Computed values

Compound & Space group & System & Functional & Remark & Result \\
\hline
Cu2SiS3 & #36 & ε = +2% along [100], all other strain components zero & PBEsol & - & E(ε) − E(0) 3.085 meV per atom; uniaxial stress (tension positive) 2.867 GPa \\
ordered CdS0.6Se0.4 & #119 & +1% [001] uniaxial strain & Stillinger-Weber (force field) & - & volume 26 Å³ per atom \\
LaBiO4 & #15 & - & HSE06 & - & mean distance d_avg of the 6 nearest atoms from the La site 2.464 angstrom \\
PtAu2 & #164 & - & HSE06 & - & volume 17 Å³ per atom \\
cesium telluride & #62 & - & PBEsol & - & average high-frequency dielectric constant 4.321; directionally averaged long-wavelength refractive index 2.079 \\
Mg2Pb2SnS5 & R3m & -2.4% uniaxial strain along [0001] & r2SCAN & - & cell parameter a 3.998 angstrom; c-axis lattice parameter 48.65 angstrom; density ρ 5.490 g/cc; mean nearest-neighbour (NN) spacing 2.766 angstrom; shortest Sn nearest-neighbour distance 2.858 angstrom; largest Sn–ligand distance in the first coordination shell 2.894 angstrom \\
Hf2Zr2S5Te3 & #6 & - & rVV10 & - & N(E) within ~0.4 eV of E_F 0.192 states/eV per atom \\
Ba2PtCuSb2 & P-6m2 & - & LDA & - & computed energy band gap 0.0 eV \\
In4BP5 & R3m & - & MS1 & - & computed energy band gap 0.2 eV \\
Pd3Cu & #221 & - & PBEsol+SOC & - & N(E) within ~0.2 eV of E_F 1.008 states/eV per atom \\
ordered W0.5Mo0.5S2 & #187 & -1% [11-20] uniaxial strain & rev-vdW-DF2 & - & E(ε) − E(0) 1.269 meV per atom; uniaxial stress (tension positive) -2.267 GPa \\
Ca2Pt3Zn & R-3m & - & HSE06 & - & lowest Γ-point phonon frequency excluding acoustic modes (imaginary reported as negative) 74.69 cm⁻¹ \\
Cd2MnO3 & #186 & - & HSE06 & not the ground state & net magnetic moment μ 0.8 μB per atom \\
Cs4OCl2 & #139 & - & PBEsol & - & volume 40 Å³ per atom \\
Ca3Ag2Zn2P4 & #164 & - & LDA & doubtful: it includes the strain energy of another functional's geometry & formation energy from the elements -0.7 eV/atom \\
rhombohedral tungsten disulfide & - & +2.4% shear deformation between [11-20] and [1-100] & rVV10 & - & lowest Γ-point phonon frequency excluding acoustic modes (imaginary reported as negative) 278.2 cm⁻¹ \\
CsNaHgSe2 & #119 & - & HSE06 & - & density ρ 5.456 g/cc; mean nearest-neighbour (NN) spacing 3.004 angstrom; cell parameter a 4.580 angstrom; c-axis lattice parameter 14.93 angstrom; mean distance d_avg of the 4 nearest atoms from the Na site 2.783 angstrom \\
TiRh2Ga & #139 & - & HSE06 & without LO-TO splitting & ω_max(Γ) 259 cm⁻¹ \\
LuGeTe3 & #162 & - & rev-vdW-DF2 & - & bulk modulus B 25 GPa \\
molybdenum diphosphide & #36 & +6.75% shear deformation between [001] and [010] & r2SCAN & - & mean nearest-neighbour (NN) spacing 2.258 angstrom; shortest Mo nearest-neighbour distance 2.453 angstrom; largest Mo–ligand distance in the first coordination shell 2.585 angstrom \\
palladium selenate & #15 & ε = +3.6% along [100], all other strain components zero & HSE06 & - & computed energy band gap 3.3 eV \\
Pt2CuZn & #123 & - & PBEsol & without LO-TO splitting & ω_max(Γ) 225 cm⁻¹ \\
scandium(III) selenide & #12 & - & r2SCAN+D3(BJ) & - & volume 24 Å³ per atom \\
CaPdSiN & #129 & - & PBEsol & - & intrinsic resistivity at 300 K 27 μΩ cm \\